formula	system	functional	remark	result
slab model of the tetragonal Hf<sub>0.5</sub>Zr<sub>0.5</sub>O<sub>2</sub> (101) surface (P42/nmc, free-standing, 6 cation layers)	hkl referred to a 3.6×3.6×5.2 Å cell, Hf/Zr alternating planes, clean surfaces, 1 Mg substituting Hf and 1 O vacancy per 45 Å², dopants in cation layer 2	PBEsol on r2SCAN+rVV10 geometries	not checked against measurements; the doped film is only metastable	solution energy (taking up rock-salt MgO and giving off monoclinic HfO2) -0.001 eV per Mg; change on doping in the vacuum-level step (face near the dopants minus far face) -0.92 eV
(100)-oriented freestanding β-Ga<sub>2</sub>O<sub>3</sub> (C2/m) film 6 cation layers thick	indexed on a 12.2 × 3.0 × 5.8 Å cell, 2×1 cell, bare, doped with 1 Mg for Ga and 1 interstitial H per 35 Å² cell, dopants in the middle layers	LDA on r2SCAN+rVV10 geometries	not checked against measurements	solution energy (taking up rock-salt MgO and H2O and giving off β-Ga2O3) -0.183 eV per Mg; magnitude of the change on doping in the vacuum-level step 0.18 eV
slab model of the tetragonal ZrO<sub>2</sub> (101) surface (P42/nmc, free-standing, 6 cation layers)	3.6 × 3.6 × 5.2 Å cell setting, adsorbate-free, 1 Zr-site Mg dopant(s) and 1 vacant O site(s) per 45 Å² cell, dopants at mid-thickness	r2SCAN+rVV10	not checked against measurements; the doped film is only metastable; includes a rearrangement of a face	solution energy (taking up rock-salt MgO and giving off monoclinic ZrO2) 1.399 eV per Mg; magnitude of the change on doping in the vacuum-level step 0.35 eV